Simulation summary

With r²SCAN+rVV10//rev-vdW-DF2, we obtain for an adlayer of IrCp on Ir(211) (1.82 nm² cell) (remark: not checked against measurements) an adlayer formation energy per adsorbate at 4.4/nm², with bulk Ir, gaseous CH₄ and gaseous H₂ as reference states of 5.53 eV.
With optB88-vdW//rev-vdW-DF2, we obtain for an adlayer of HCOO on Rh(211) (1.07 nm² cell) an adsorbate formation energy, averaged over all adsorbates at 0.9/nm², with respect to H₂O(g), CH₄(g) and H₂(g) of 0.56 eV, an adsorbate formation energy, averaged over all adsorbates at 2.8/nm², with respect to H₂O(g), CH₄(g) and H₂(g) of 0.58 eV, an adsorbate formation energy, averaged over all adsorbates at 3.7/nm², with respect to H₂O(g), CH₄(g) and H₂(g) of 0.66 eV, an adsorbate formation energy, averaged over all adsorbates at 4.7/nm², with respect to H₂O(g), CH₄(g) and H₂(g) of 0.71 eV, an adsorbate formation energy, averaged over all adsorbates at 5.6/nm², with respect to H₂O(g), CH₄(g) and H₂(g) of 0.74 eV and an adsorbate formation energy, averaged over all adsorbates at 6.6/nm², with respect to H₂O(g), CH₄(g) and H₂(g) of 0.93 eV.
With RPBE//rev-vdW-DF2, we obtain for an adlayer of atomic Br on Mo(321) (1.11 nm² cell) a ΔEf per adsorbate at 0.9 nm^-2 vs. Br₂(g), mean of -2.68 eV, a ΔEf per adsorbate at 2.7 nm^-2 vs. Br₂(g), mean of -2.72 eV, a ΔEf per adsorbate at 4.5 nm^-2 vs. Br₂(g), mean of -2.45 eV, a ΔEf per adsorbate at 5.4 nm^-2 vs. Br₂(g), mean of -2.38 eV, a ΔEf per adsorbate at 6.3 nm^-2 vs. Br₂(g), mean of -2.27 eV and a ΔEf per adsorbate at 7.2 nm^-2 vs. Br₂(g), mean of -2.15 eV.
Calculations on an overlayer of Br atoms on HfSi(210) (Si termination, b < c < a) (1.07 nm² cell) with r²SCAN+rVV10//rev-vdW-DF2 (remark: not checked against measurements) yield a ΔEf per adsorbate at 7.5 nm^-2 vs. Br₂(g), mean of -2.00 eV, a ΔEf per adsorbate at 8.4 nm^-2 vs. Br₂(g), mean of -1.86 eV and a ΔEf per adsorbate at 9.4 nm^-2 vs. Br₂(g), mean of -1.69 eV.